crystal  symmetry  case  functional  remark  result  measured
tetragonal Ba₃SrAu₈Al₄Sn₄  I4mm  -  SOGGA11  -  volume 24.6 Å³ per atom  -
trirutile zinc tantalate (100)  -  9.5 Å thin film  HSE06  -  computed smallest direct gap 5.091 eV  bulk ZnTa2O6 (Pbcn): band gap 4.36 eV
BaCrS3  P63/mmc  (10-10) surface, 11.4 Å film  r²SCAN  doubtful: it includes the strain energy of another functional's geometry  surface energy 0.29 J/m²  -
monoclinic HfTeSe₄  P2/m  isolated sheet, 2 ML  LAK  -  electron affinity 4.47 eV  -